formula	symmetry	case	method	remark	result
Si	Fd-3m	under a constant hydrostatic pressure of 8 GPa, in tension along [111], other stresses relaxed, stress and strain counted from the hydrostatic state	r2SCAN	-	distance between the Si-Si neighbours that the load stretches most (at 12.5% tensile strain) 2.498 Å; distance between the Si-Si neighbours that the load stretches most (at 15% tensile strain) 2.551 Å; distance between the Si-Si neighbours that the load stretches most (at 17.5% tensile strain) 2.609 Å; distance between the Si-Si neighbours that the load stretches most (at 20% tensile strain) 2.670 Å; distance between the Si-Si neighbours that the load stretches most (at 22.5% tensile strain) 2.732 Å; distance between the Si-Si neighbours that the load stretches most (at 25% tensile strain) 2.797 Å
tetragonal Si2 W1	#139	C11b, tension ∥ [100], all other σ_ij = 0	r2SCAN	past the first instability in r2SCAN	distance between the Si-Si neighbours that the load stretches most (at 15% tensile strain) 2.754 Å; distance between the Si-Si neighbours that the load stretches most (at 15.7% tensile strain) 2.760 Å; distance between the Si-Si neighbours that the load stretches most (at 16.2% tensile strain) 2.765 Å; distance between the Si-Si neighbours that the load stretches most (at 16.9% tensile strain) 2.769 Å; distance between the Si-Si neighbours that the load stretches most (at 17.5% tensile strain) 2.773 Å